Calculated properties

LaNiSn2 [Cmcm], (131) surface, slab: large / r2SCAN / energy of hydrogen adsorption with the regularized-restored SCAN (r²SCAN) functional -0.19 eV / *CO adsorption energy ΔE from r2SCAN -1.71 eV / E_ads(H) − E_ads(CO) (r²SCAN) 1.52 eV
Ca₃MgTe₄ [Cmmm] / HSE06 / calculated minimum direct energy gap 2.45 eV
Ba₇Cu₄HgIr₄O₂₄ [P2] / r²SCAN+U / formation energy from the elements -1.71 eV atom⁻¹
Hg₃Ga₂S₆ [P2₁] / r2SCAN / calculated VBM–CBM gap 1.22 eV